First-principles data

crystal  space group  case  method  F vacancy migration barrier along the lowest-energy path (machine-learning potential) [eV]
Na2NbF6  P-31m  ion: F, by: vacancy, directions: 1  a learned potential (on structures that it relaxed and DFT didn't)  0.02